DFT results

cubic BaZrO₃(100)/cubic RuAl(100) junction
functional: r2SCAN+rVV10
remark: it rests on a soft mode; an idealized interface; this method failed its lab check
inverse interface capacitance with relaxed ions: 0.8 m²/F
added equivalent oxide thickness with relaxed ions: 0.3 Å

monoclinic MoO₂(10-1)/HfO₂(011) [Pbca] contact
functional: r2SCAN+rVV10 with HSE06 band edges
remark: this method failed a lab check: a barrier's change between two metals on one substrate
electron barrier: 2.82 eV
hole barrier: 3.19 eV